Computed values

formula & space group & system & functional & calculated direct band gap [eV] \\
\hline
Ga2STe2 & Imm2 & - & DFT-LDA & 1.301 \\
InGaSe2 & P3m1 & - & HSE06@PBE & 1.145 \\
CsHO7S2 & P-1 & (001) slab, 8.6 Å thick film & HSE06 hybrid DFT & 6.945 \\
CuLaS2 & Pnma & (100) slab, 7.2 Å thick film & DFT (PBEsol) & 1.750 \\
Ga2InPSb2 & Cm & (010) slab, 6.4 Å thick film & HSE06 hybrid DFT & 1.207 \\
Cu2SiTe3 & Imm2 & (100) slab, 4.2 Å thick film & HSE06 hybrid DFT & 1.511 \\
Cl6IrMgRb & P312 & - & HSEsol+SOC & 3.631 \\
MgN4WZn2 & I-42m & - & HSE06 hybrid DFT & 3.643 \\